{"formula": "Sc2InGaO6", "sg": "R3", "case": "+0.5% biaxial strain in the (0001) plane", "xc": "MACE-MPA-0 (machine-learned potential)", "strain energy [meV atom⁻¹]": 0.612, "half-trace of the in-plane stress tensor (compression negative) [GPa]": 1.652}
{"formula": "GdV₂Ge₂", "sg": "I4/mmm, tetragonal", "xc": "PET-OMat-S (machine-learned potential)", "B_0 [GPa]": 112}
{"formula": "Al₈Se₅S₃", "sg": "Pm, monoclinic", "xc": "PBE+D3(BJ)", "length of lattice vector a [Å]": 6.335, "b [Å]": 3.661, "lattice constant c [Å]": 16.19, "calculated density [g/cm^3]": 3.126, "average nearest-neighbor distance ⟨d_NN⟩ [Å]": 2.375, "conventional unit-cell parameter β [deg]": 90.33}
{"formula": "CsLiGe₂", "sg": "Imm2, orthorhombic", "xc": "PET-MAD-S 1.6 (machine-learned potential)", "remark": "doubtful: it relaxed to a cell whose proportions differ from the given one's by over 8%; without LO-TO splitting", "highest phonon wavenumber at q = 0 (without LO–TO splitting) [cm^-1]": 375}
{"formula": "MgZnO₂", "sg": "R-3m, rhombohedral", "case": "(0001) plane strained biaxially by +2.25%, remaining dimensions unchanged", "xc": "DFT-PBEsol", "effective mass of electrons [m0]": 0.24}
{"formula": "Sr₂HfSnO₆", "sg": "I4/m, tetragonal", "xc": "SevenNet-0 (machine-learned potential)", "min. optical phonon freq. at Γ (imag. as negative) [cm^-1]": -79.95}
{"formula": "MgGe2PbO5", "sg": "P3m1", "xc": "HSE03", "calculated VBM–CBM gap [eV]": 0.00}
{"formula": "SiGe", "sg": "R-3m, rhombohedral", "case": "in the SiSn lattice", "xc": "MACE-MPA-0 (machine-learned potential)", "G_Hill [GPa]": 26.55, "modulus of elasticity (Hill average) [GPa]": 57.74, "elastic stiffness constant C11 [GPa]": 78.32, "elastic stiffness constant C12 [GPa]": 11.47, "elastic stiffness constant C13 [GPa]": -0.63, "elastic stiffness constant C33 [GPa]": 44.45}